According to PET-OMat-S (machine-learned potential), Ni2AlAs in Pmn21 (remark: without LO-TO splitting) has a highest zone-center phonon of 338 cm⁻¹.
At the EAM (force field) level, monoclinic Ag₂CuAl₂ in No. 12 (remark: without LO-TO splitting) shows a highest zone-center phonon of 272 cm⁻¹.
According to SevenNet-0 (machine-learned potential), rhombohedral Al₂CTe in No. 160 (remark: without LO-TO splitting) has a highest zone-center phonon of 672 cm⁻¹.
At the SevenNet-l3i5+D3(BJ) (machine-learned potential) level, monoclinic In₃PAs₂ in No. 5 (remark: without LO-TO splitting) shows a highest zone-center phonon of 315 cm⁻¹.
At the MACE-MPA-0 (machine-learned potential) level, monoclinic Sr₂HfZrO₆ in No. 14 (remark: without LO-TO splitting) shows a highest zone-center phonon of 755 cm⁻¹.
According to PBEsol, orthorhombic SnSi₅ in No. 44 (remark: without LO-TO splitting) has a highest zone-center phonon of 497 cm⁻¹.
According to PBEsol, trigonal Hf₂TiCN₂ in No. 156 (remark: without LO-TO splitting) has a highest zone-center phonon of 619 cm⁻¹.
According to PBE, monoclinic CuSn₄AuBi₄ in No. 5 (remark: without LO-TO splitting) has a highest zone-center phonon of 134 cm⁻¹.
According to Stillinger-Weber (force field), Zn5SeTe4 in I-4 (remark: without LO-TO splitting) has a highest zone-center phonon of 304 cm⁻¹.
At the PBEsol level, monoclinic Li₂ScBiS₄ in No. 12 (remark: without LO-TO splitting) shows a highest zone-center phonon of 314 cm⁻¹.
According to PBE, trigonal GaAl₂AsSb₂ in No. 156 (remark: without LO-TO splitting) has a highest zone-center phonon of 340 cm⁻¹.
According to PBEsol, tetragonal CoNi₄Al₅ in No. 123 (remark: without LO-TO splitting) has a highest zone-center phonon of 373 cm⁻¹.
According to PET-OMAD-S+D3(BJ) (machine-learned potential), Ga5PAs4 in R3m (remark: without LO-TO splitting) has a highest zone-center phonon of 364 cm⁻¹.
According to PBEsol, tetragonal In₅P₃As₂ in No. 119 (remark: without LO-TO splitting) has a highest zone-center phonon of 317 cm⁻¹.
At the PBEsol level, monoclinic Li₄Cl₃Br in No. 12 (remark: without LO-TO splitting) shows a highest zone-center phonon of 394 cm⁻¹.
At the PBEsol level, hexagonal TiNb₄AlC₂ in No. 187 (remark: without LO-TO splitting) shows a highest zone-center phonon of 647 cm⁻¹.